Computed values

Formula & Space group & System & experimental value & Functional & Remark & E_f [eV atom⁻¹] \\
\hline
Rb₂K₂Mg₂SnSi & Amm2, #38 & - & - & DFT-PBEsol & - & -0.05 \\
Mg₃In₂O₆ & R3m, #160 & - & - & SevenNet-l3i5 (machine-learned potential) & - & -2.10 \\
Cr₂Ru₅Rh₅ & Pmmm, #47 & - & - & rVV10 & doubtful: it includes the strain energy of another functional's geometry & 0.07 \\
BaSn₂Te₃ & P3̄m1, #164 & P3̄m1 ordering, 17% unlike pairs & - & DFT-HSE06 & - & -0.82 \\
Sc₄TaNbCo₆ & I4/mmm, #139 & - & - & SevenNet-0 (machine-learned potential) & - & -0.36 \\
CaFePdSi₂ & I4̄m2, #119 & - & - & OFR2 & doubtful: it includes the strain energy of another functional's geometry & -0.59 \\
Na2NiCl5 & I4mm & - & - & DFT-r2SCAN & - & -1.33 \\
Ag5Cu2 & I4/mmm & - & - & DFT-PBEsol & - & 0.04 \\
TiTe2 & P63mc & - & TiTe2 (P-3m1): formation enthalpy -50.9 kcal/mol, or -0.736 eV/atom & rev-vdW-DF2 & - & -0.71 \\
PbSnO₃ (lead metastannate) & I4/mcm, #140 & - & - & GAM & - & -1.25 \\
NdPt₂Si₂ & I4/mmm, #139 & - & - & MACE-MPA-0 (machine-learned potential) & - & -1.04 \\
HfPtO₄ & I4₁md, #109 & - & - & r2SCAN+D3(BJ) & - & -2.23 \\
Ru3GaGe2 & P63/mmc & - & - & DFT-HSE06 & doubtful: it includes the strain energy of another functional's geometry & -0.06 \\
BaAs3 & P21/c & - & - & DFT-PBEsol & - & -0.60 \\
Y₂ZnPtO₆ & C2/m, #12 & - & - & SevenNet-l3i5+D3(BJ) (machine-learned potential) & - & -2.21 \\
Ba₂CoAuN & P4/mmm, #123 & - & - & LAK & doubtful: it includes the strain energy of another functional's geometry & -0.51 \\